DFT results

Within rev-vdW-DF2, HCOOH* → CHOH* + O* on Mo(110) precovered with 7.1 F/nm² (lateral cell area: 1.12 nm²) (remark: the barrier may be too high, as the path starts above the reactants' lowest state; the layer rearranges into a higher form than its reference, and a lower one may exist) is found to have an O-C separation at the saddle point for the dissociating bond of 1.61 Å, a ν_imag of the transition state (magnitude, slab frozen) of 53 1/cm, a q_Bader(ads) at the TS of -0.80 e and a ZPE difference between transition state and initial state of -0.02 eV.